Calculated properties

With DFT (PBEsol), we obtain for Ti₃Co₃Si₂Ge [P6̄] a calculated density of 6.459 g cm⁻³, an average distance from each atom to its closest neighbor of 2.398 Å, a length of lattice vector a of 6.025 Å, a c-axis length of 3.674 Å, a mean Ge–neighbor distance (9 nearest neighbors) of 2.515 Å and a mean Si–neighbor distance (9 nearest neighbors) of 2.444 Å.
With DFT (r2SCAN), we obtain for Cs₂TeSeO₈ [I4̄m2] an atomic volume of 21.1 Å³/atom.
With PBE+D3(BJ), we obtain for Alᵢ× in InGa₃Al₂As₆ [P3m1] (36 atoms per supercell, pure elements as reference) (remark: doubtful: it includes the strain energy of another functional's geometry) an E_f of 2.47 eV.
With mBJ, we obtain for Se_W× in WMoSe₄ [P6̄m2] (24-atom supercell) (remark: doubtful) a net μ_spin per cell of 0.125 μB and a largest on-site spin moment of 0.102 μB.